Crystal  Case  Method  Remark  Result
two H atoms trapped in an O vacancy in low-density amorphous InGaZnO<sub>4</sub> (ρ = 4.75 g/cm³)  8 sites able to capture electrons sampled, E<sub>F</sub> − E<sub>CBM</sub> = 0  DD-PBE0  a learned potential made the glass; not checked against measurements  fraction of sites where charge state 0 has the lowest formation energy 88 %; fraction of sites where charge state +2 has the lowest formation energy 12 %
an O vacancy in amorphous In-Ga-Zn oxide (In:Ga:Zn = 1:2:1)  32 sampled sites that can trap electrons, Fermi level at the conduction band minimum  DD-PBE0  a learned potential made the glass; not checked against measurements  fraction of sites where charge state 0 has the lowest formation energy 100 %
O-site vacancy in 1:2 Ga:Zn amorphous oxide (cation atomic ratio)  28 sites able to capture electrons sampled, E<sub>F</sub> − E<sub>CBM</sub> = 0  HSE06  a learned potential made the glass; not checked against measurements  fraction of sites where charge state 0 has the lowest formation energy 86 %; fraction of sites where charge state +2 has the lowest formation energy 14 %
O-site vacancy in amorphous quaternary In–Ga–Zn–O, In:Ga:Zn = 3:1:1  31 sites able to capture electrons sampled, E<sub>F</sub> − E<sub>CBM</sub> = 0  HISS  a learned potential made the glass; not checked against measurements  fraction of sites where charge state 0 has the lowest formation energy 58 %; fraction of sites where charge state +2 has the lowest formation energy 42 %
O-site vacancy in amorphous quaternary In–Ga–Zn–O, In:Ga:Zn = 1:1:2  32 sites able to capture electrons sampled, E<sub>F</sub> − E<sub>CBM</sub> = 0  DD-PBE0  a learned potential made the glass; not checked against measurements  fraction of sites where charge state 0 has the lowest formation energy 97 %; fraction of sites where charge state +2 has the lowest formation energy 3 %
O-site vacancy in amorphous quaternary In–Ga–Zn–O, In:Ga:Zn = 2:3:1  32 sites able to capture electrons sampled, E<sub>F</sub> − E<sub>CBM</sub> = 0  HISS  a learned potential made the glass; not checked against measurements  fraction of sites where charge state 0 has the lowest formation energy 69 %; fraction of sites where charge state +2 has the lowest formation energy 31 %